Calculated properties

DD-RSH-CAM predicts that As_i in zinc-blende ZnS (F-43m) (remark: a lower state may be missing; a charge may not be stable; the guest may have taken a host atom's site; this method missed its lab check) has a (+3/+2) defect level above the top of the valence band of 1.04 eV, a (+3/+2) defect level below the bottom of the conduction band of 3.05 eV, a (+2/+1) defect level above the top of the valence band of 1.20 eV and a (+2/+1) defect level below the bottom of the conduction band of 2.89 eV.

DD-r2SCAN gives the (Cl_C–H_i) defect complex in 4H-SiC (at a cubic (k) C lattice site, total spin moment 0 μB in the +2 charge state and 1 μB in the +1 charge state) a (+2/+1) defect level above the top of the valence band of 2.36 eV and a (+2/+1) defect level below the bottom of the conduction band of 1.14 eV.

DD-r2SCAN gives the (S_As–H_i) defect complex in zinc-blende GaAs (lowest-energy configuration for each charge state) (remark: the pair may not be bound) a (+2/0) defect level above the top of the valence band of 0.29 eV, a pressure coefficient of the (+2/0) transition level relative to the valence band maximum of -29 meV/GPa and a pressure derivative of the (+2/0) level depth below the conduction-band minimum of 142 meV/GPa.

G0W0 from r2SCAN + r2SCAN+rVV10 relaxation energies predicts that Gd_Mo in hexagonal MoTe2 (remark: a charge may not be stable; not converged with the cell's size; not checked against measurements; 4f levels left out) has a (−2/−3) defect level above the top of the valence band of 0.98 eV.